Within HSE06, near-interfacial V_Al defect with one H atom added, a-Al₂O₃ on a-InGaZnO₄ (in the amorphous Al₂O₃, 1.8 Å away from interface 1) (remark: one site in one model; shallow levels aren't counted; the passivant doesn't stay bonded at the defect; its depth differs with its charge) is found to have an equilibrium charge state for EF = E_VBM of a-InGaZnO₄ of 0.00 e and a charge state of lowest formation energy at the conduction band minimum of amorphous InGaZnO₄ of -2 e.
An H atom (no metal; nearest O at 2.59 and 3.43 Å; H at 0.747 Å) at an O vacancy with two H 3.0 Å away (charge +1; as H2; the missing O was bonded to 1 Ga and 2 Zn; the metals nearest to the vacant site are Ga at 1.8 Å, Zn at 2.6 Å, Zn at 2.8 Å, In at 3.1 Å and Ga at 3.7 Å) in InGaZnO₄ (amorphous, low density, 4.75 g/cm³) was studied in HSE06 on r2SCAN geometries (remark: a learned potential made the glass; the structure isn't a minimum in HSE06; this form is never the stable one in HSE06), where its Ns↑ − Ns↓ in the atom's PAW sphere equals 0.001 electrons.
Within r2SCAN on HSE06 geometries, C on O's site next to Sn on Ga's site in β-Ga2O3 in C2/m (charge 0, spin 1/2, on the Ga site with 6 O at a mean 2.00 Å and the O site with 3 Ga at a mean 1.87 Å, about Cs symmetry, nucleus: Sn with 1 C at 2.01 Å and 5 O at 2.05 to 2.18 Å, part of the defect, 2.01 Å from the atom with the most spin) (remark: this charge is never the stable one; the isotropic part lacks core polarization) is found to have a Fermi contact term of the ¹¹⁹Sn hyperfine interaction of 777 MHz and an anisotropic ¹¹⁹Sn hyperfine coupling constant b (A∥ = a + 2b) of -21.6 MHz.
the transition state for diffusion of F into the Si-terminated hexagonal MoSi2(10-11) surface (the most weakly bound atom of an adsorbed layer of 9.8 F atoms/nm² (7 per cell), with the others left on the surface, between its most stable site on the surface and that up to 2.15 Å deep) was studied in rev-vdW-DF2 (remark: a whole plane shifted sideways, so it may depend on the slab's size; the saddle leads to a state with another adatom moved), where its h_F above the clean-surface top atomic plane equals -1.40 Å, its closest fluorine–silicon contact distance equals 1.80 Å, its distance d_F–F to the nearest neighbouring F of the overlayer equals 4.22 Å and its Bader effective charge of F equals -0.93 e.
The band of the Si-O stretch of OH bonded to Hf and Si (mixed with the torsion of OH bonded to Si; 2 modes per cell) at the reacting site before the step Hf-O-H* + SiH3(NiPr2) → Hf-O-SiH3* + HNiPr2 (earlier: HfCl4 binds at O-H and loses Cl as HCl, then H2O replaces the grafted group's Cl with OH, releasing HCl (three times)) on α-cristobalite SiO2(101) with 4.9 single silanols per nm² (1.6 nm² cell) was studied in rev-vdW-DF2 (remark: such values missed their lab check in r2SCAN+rVV10), where its intensity-weighted band centre (harmonic) equals 821 cm-1.
Within RPBE//r2SCAN+rVV10, the removal of one surface atom as ZrCl(g) on initially bare ZrN(100) with 1.2 N per nm² removed and 3 Cl put in place of each (lateral cell area of 0.84 nm²) (remark: not checked against measurements; an upper bound) is found to have an E_removal (easiest site found, any ligands from the surface) of 7.13 eV.
An ordered monolayer of the amine C18H39N (R-NH2 → RNH2*, R = octadecyl) on adsorbate-free RuAl(110) was studied in r2SCAN+rVV10 on rev-vdW-DF2 geometries (remark: not checked against measurements; r2SCAN+rVV10's magnetism here may be an artefact; a small difference, which magnifies errors), where its ΔE per added molecule (3.19 → 3.99 molecules/nm², ΔE < 0 favorable) equals -2.1 eV and its ΔE per added molecule (3.99 → 5.32 molecules/nm², ΔE < 0 favorable) equals -2.1 eV.
A defect pair of a substitutional Cl impurity at the S site and a substitutional Se impurity at the S site in 2H-MoS₂ (2H structure, lattice parameters fixed at measured values, net charge +1) was studied in r2SCAN, where its average partial charge from Bader analysis of 3 molybdenum atoms 1.9 Å away from the defect center equals 1.20 e, its average partial charge from Bader analysis of 6 sulfur atoms 3.5 Å away from the defect center equals -0.60 e and its average partial charge from Bader analysis of 5 sulfur atoms 3.6 Å away from the defect center equals -0.61 e.
the homogeneous gas-phase protolytic reaction between MoBr₄ and HCOOH producing Mo(HCOO)Br₃ and HBr was studied in transition-state theory with Eckart tunneling on r2SCAN-D4//ωB97X-D3(BJ) (remark: the same calculation in ωB97M-V missed its lab check on rates), where its log10 of the high-pressure-limit rate constant (cm³ molecule⁻¹ s⁻¹) at 100 °C equals -19.0, its log10 of the high-pressure-limit rate constant (cm³ molecule⁻¹ s⁻¹) at 200 °C equals -17.8, its log10 of the high-pressure-limit rate constant (cm³ molecule⁻¹ s⁻¹) at 300 °C equals -17.0 and its log10 of the high-pressure-limit rate constant (cm³ molecule⁻¹ s⁻¹) at 400 °C equals -16.4.
(100) cleavage through a layer of substitutional As on Mo sites in Mo in Im-3m (As coverage 2.52 atoms nm⁻² or 1 per 4 primitive 1×1 cells, no net cell charge, cleavage through a 1.58 Å interlayer gap) was studied in r2SCAN+rVV10 on r2SCAN geometries (remark: not checked against measurements; r2SCAN probably overstates the clean faces' magnetism), where its change in unrelaxed cleavage energy per As atom with respect to the pristine crystal equals -2.78 eV, its critical stress σc for rigid cleavage, estimated at the r²SCAN peak-stress opening equals 39.3 GPa and its relative change in cohesive strength vs. the pure crystal (estimated at the r2SCAN peak-stress separation) equals -11.9 %.
an isolated Sb adatom on Pd(111) was studied in transition-state theory on r2SCAN+rVV10 with PBEsol's prefactor (remark: this method missed its lab check on barriers; the slab's magnetism may be an artefact; only a scale, as the barrier is under 3 kT), where its single-path hopping rate in the most favourable direction at 400 °C equals 2.1e+11 s⁻¹.
Within HSE06 ΔSCF on HSE06+D3(BJ) geometries, an O atom (bonded to 3 Hf at 2.02 to 2.11 Å; 2.7 Å from the defect's centre; 4.5 Å into the amorphous HfO2 from the other interface) at interstitial H (charge +1; 6.7 Å into the amorphous HfO2 from the interface) in a stack of amorphous HfO2 on monolayer WSe2 (remark: atoms' shifts narrowly missed their lab check; one small model of the interface; includes a wider rearrangement of the stack) is found to have a defect-induced shift in the O 1s binding energy of the same atom of 0.52 eV.
The recoil ejection of SiF from the surface of Si(110), with one H on each top Si atom, then modified (H replaced by F: 2.4 per nm²) (kick along the outward normal to the group SiF as a whole, which has 3 Si-Si bonds to the surface and whose Si lies 1.31 Å below the highest atom, 1.25 nm² cell at 0 K, one trajectory after a recoil of 10.07 eV) was studied in r2SCAN molecular dynamics, where its restoring force on the SiF group at t = 8.34 fs equals 3.18 eV/Å, its restoring force on the SiF group at t = 17.09 fs equals 4.10 eV/Å, its restoring force on the SiF group at t = 27.59 fs equals 4.05 eV/Å, its restoring force on the SiF group at t = 39.59 fs equals 2.69 eV/Å, its restoring force on the SiF group at t = 53.09 fs equals 1.91 eV/Å and its restoring force on the SiF group at t = 71.09 fs equals 1.14 eV/Å.
gaseous MoO2H(iPr-amd) (name: (N,N'-diisopropylacetamidinato)hydridodioxomolybdenum) was studied in G0W0@ωB97X-D3(BJ)//ωB97X-D3(BJ) (remark: not checked against measurements), where its ionization energy of occupied level 13, counted from the highest, degenerate levels grouped equals 13.6 eV, its ionization energy of occupied level 14, counted from the highest, degenerate levels grouped equals 13.7 eV, its ionization energy of occupied level 15, counted from the highest, degenerate levels grouped equals 13.8 eV, its ionization energy of occupied level 16, counted from the highest, degenerate levels grouped equals 13.8 eV, its ionization energy of occupied level 17, counted from the highest, degenerate levels grouped equals 14.7 eV and its ionization energy of occupied level 18, counted from the highest, degenerate levels grouped equals 15.4 eV.
A Zn atom (bonded to 4 O at 1.93 to 2.03 Å; 2.7 Å from the defect's centre; 0.3 Å into the amorphous HfO2 from the interface) at an O vacancy (charge +2; 2.0 Å into the amorphous InGaZn4O7 from the interface) in a stack of amorphous HfO2 on amorphous InGaZn4O7 was studied in HSE06 ΔSCF (remark: atoms' shifts narrowly missed their lab check; one small model of the interface; includes a wider rearrangement of the stack; atoms move off their sites), where its defect-induced shift in the Zn 2p binding energy of the same atom equals 0.42 eV.
An In atom (bonded to 6 O; 3.69 Å from the defect) at an O vacancy holding one H (charge -1; as H on metal; the missing O was bonded to 2 In and 1 Ga; nearest metals In at 2.0 Å, Ga at 2.2 Å, In at 2.3 Å, In at 3.4 Å and Ga at 3.6 Å) in amorphous In-Ga-Zn oxide (In:Ga:Zn = 3:1:1) was studied in HSE06 on r2SCAN geometries (remark: such values missed their lab check, which had only other elements; a learned potential made the glass; metals trap two of the electrons, and in HSE06 such forms are almost never as stable as charge +1), where its quadrupole coupling constant C_Q of ¹¹⁵In equals -257 MHz.